According to DFT-PBEsol, Fe6SnSi [P4/mmm] has a unit cell dimension a of 3.960 angstrom and a c-axis length of 5.990 angstrom.
According to r²SCAN+SOC, the GaCuPt2Sr(100) surface [#119] (8.3-Å-thick slab) (remark: doubtful: it includes the strain energy of another functional's geometry) has a surface energy per unit area of 1.13 J m⁻².
According to r²SCAN-L, Ca_Sb^{0} in CaSb [#194] (cell size N_atoms = 32) has a calculated ε(lowest unoccupied) − ε(highest occupied) of 0.000 eV.
At the HSE12s level, the Co2CaBP(100) surface [#107] (7.2-Å-thick slab) shows a D(E) averaged from about 0.2 eV below to about 0.2 eV above E_F of 0.341 states/eV per atom.
According to DFT-r2SCAN, the (0001) surface of ScPt2Zn2Ga2 [R-3m] (20.7 Å film) has a mean nearest-neighbour distance of 2.574 angstrom, a slab thickness between the outermost nuclei of 19.20 angstrom and a shortest interatomic distance of 2.507 angstrom.
At the DFT-PBEsol level, Mg6SeSTe4 [Cm] (remark: doubtful: it relaxed to a cell whose proportions differ from the given one's by over 8%) shows a reciprocal of the direction-averaged inverse hole effective mass of 0.714 mₑ and a ΔE_mix vs. Imm2 Mg3STe2 and Imm2 Mg3SeTe2 of 0.378 meV/atom.
According to DFT-r2SCAN, the (100) surface of Ti5Cu [Cmmm] (8.0 Å film) has a mean nearest-neighbour distance of 2.684 angstrom, a slab thickness between the outermost nuclei of 5.986 angstrom and a shortest interatomic distance of 2.629 angstrom.
According to DFT-HSE06, Na5HCl4 [#139] has a mean atomic volume of 21.4 Å^3/atom.
According to DFT-PBEsol, MnFe2Al3 [P4/mmm] has a wavenumber of the lowest-lying optical phonon at the Brillouin zone centre (negative if imaginary) of 173.4 1/cm.
According to DFT-HSE06, the TiHfSi(100) surface [#129] (11.2-Å-thick slab) (remark: doubtful: it includes the strain energy of another functional's geometry) has a surface energy per unit area of 2.45 J m⁻².
At the TASK level, CrMgCs2H6 [#164] shows a largest local spin magnetic moment μ_spin of 2.136 μB.
According to DFT-PBEsol, the In3P2Sb(110) surface [#36] (8.4-Å-thick slab) has an electron affinity χ of 3.87 eV.
According to PET-OMAD-S (machine-learned potential), InMgPt4La4 [#83] has a mean atomic volume of 24.1 Å^3/atom.
According to r²SCAN+SOC, Pt2YSi [#62] has a D(E) averaged from about 0.4 eV below to about 0.4 eV above E_F of 0.345 states/eV per atom.
At the TASK level, the GaSiO3(11-20) surface [#162] (7.0-Å-thick slab) shows an electron affinity χ of 2.74 eV.
According to MACE-MPA-0 (machine-learned potential), the (110) surface of CeCu2In [Fm-3m] (7.0 Å film) has a surface energy per unit area of 1.01 J m⁻².
According to DFT-PBEsol, the (11-20) surface of Ir2Co3Ag [P3m1] (5.3 Å film) has an electron work function of 4.85 eV.
At the DD-RSH-CAM level, v_O^{0} (2-fold site) in V2Mg2O7 [#12] (cell size N_atoms = 33) shows a calculated largest energy gap near the Fermi level of 5.598 eV, a calculated ε(lowest unoccupied) − ε(highest occupied) of 5.598 eV, a total spin magnetic moment of the cell of 2 μB and a largest local spin magnetic moment μ_spin of 0.806 μB.
According to DFT-HSE06, the PdRhFe(100) surface [#129] (4.0-Å-thick slab) (remark: doubtful) has an electron work function of 4.16 eV.
According to SG4, the GaZn5Ca6(010) surface [#65] (7.6-Å-thick slab) has an electron work function of 3.00 eV.
According to DFT-PBEsol, the (101) surface of La3Cr2N6 [I4/mmm] (7.5 Å film) (remark: doubtful) has a net magnetization of 0.13 μB/atom.
According to DFT-PBEsol, Sn3Pd12Cr [#123] has a D(E) averaged from about 0.4 eV below to about 0.4 eV above E_F of 0.653 states/eV per atom, a spin polarization near the Fermi level of 34.37 % and a largest local spin magnetic moment μ_spin of 2.830 μB.
According to DFT-HSE06, the TlRbCsSb(100) surface [#44] (9.2-Å-thick slab) has an electron affinity χ of 1.54 eV.
At the DFT-r2SCAN level, MgZn3SeTe3 [Cm] shows a conduction-band effective mass of 0.18 mₑ.
According to DFT-r2SCAN, La_Ba in Al4Ga3Ba [#123] (1 of 4 replaced) has a unit cell dimension a of 4.576 angstrom, a c-axis length of 7.909 angstrom, a ⟨d_NN⟩ (dopant site, 16-fold coordination) of 3.454 angstrom and a lattice volume change on a per-atom basis of -1.461 %.
At the DFT-PBEsol level, the MoTi3C3N(11-20) surface [#160] (4.5-Å-thick slab) shows a surface energy per unit area of 3.48 J m⁻².
At the DFT-PBEsol level, Hf_Sc in Sn6ScCa [#123] (1 of 4 replaced) shows a substitution energy E_sub of 1.19 eV.
According to DFT-PBEsol, CuRh4Sc3 [#166] has a D(E) averaged from about 0.2 eV below to about 0.2 eV above E_F of 0.407 states/eV per atom, a Voigt–Reuss–Hill shear modulus of 52.75 GPa, a Hill Young's modulus E_H of 142.9 GPa, an elastic stiffness constant C11 of 245.8 GPa, an elastic stiffness constant C12 of 134.8 GPa and an elastic stiffness constant C13 of 111.7 GPa.
According to DFT-r2SCAN, the Pt2La2SbP(11-20) surface [#156] (8.8-Å-thick slab) has a surface energy per unit area of 1.02 J m⁻².
According to PET-MAD-S 1.6 (machine-learned potential), La4H11F [Cm] has a transverse elastic wave velocity in the polycrystal of 2.922 km s⁻¹ and a Debye temperature from elastic constants of 415.5 K.
At the DFT-HSE06 level, Pb6S2Te3Se [C2] (remark: doubtful: the cell and its end members may not have kept one structure) shows a ΔE_mix vs. C2/m Pb3SSe2 and C2/m Pb3STe2 of 6.265 meV/atom.
At the rVV10 level, a neutral S vacancy (site 1 of 4) in Ti2TaMoS8 [Imm2] (24-atom cell, from the pure elements) shows a formation enthalpy of 3.15 eV.